Calculated properties

## AlCu7 (space group Fm-3m, cubic)
DFT-HSE06 results
E_form: -0.1 eV per atom

## Mg5InSi (space group P4/mmm)
DFT-r2SCAN results
e-ph resistivity at 300 K (I ∥ ab): 10.31 uOhm cm
phonon-induced electrical resistivity in the c direction at 300 K: 12.28 uOhm cm
total EPC strength λ: 0.372
electron mean free path (EMFP) at 300 K: 13.74 nm

## Mo5V3 (space group Im-3m, cubic)
DFT-PBEsol results
N(E) within ~0.2 eV of E_F: 0.537 states/eV per atom
shear modulus (VRH average): 95.62 GPa
E_VRH: 254.9 GPa
elastic tensor component C11: 446.6 GPa
elastic tensor component C12: 158.6 GPa
elastic tensor component C44: 72.29 GPa

## S2SeTeZn4 (space group Cm, monoclinic), +3.6% uniaxial deformation along [100], cell otherwise fixed
DFT-HSE06 results
softest optical mode frequency at q = 0 (negative if unstable): 56.66 cm⁻¹

## F6HgSn (space group R-3, rhombohedral)
DFT-PBEsol results
softest optical mode frequency at q = 0 (negative if unstable): 88.37 cm⁻¹

## S3SeSn2 (space group Pm, monoclinic)
r2SCAN+rVV10 results
remark: without LO-TO splitting
highest optical phonon frequency at Γ: 330 cm⁻¹

## BeHgS3Zn (space group Imm2, orthorhombic)
DFT-PBEsol results
remark: doubtful
direction-averaged optical dielectric constant: 7.060
isotropically averaged refractive index n(λ → ∞): 2.657

## full-Heusler AlCo2Mn
DFT-HSE06 results
N(E) within ~0.2 eV of E_F: 0.428 states/eV per atom
spin polarization near the Fermi level: -39.14 %
maximum atom-resolved spin moment: 3.955 μ_B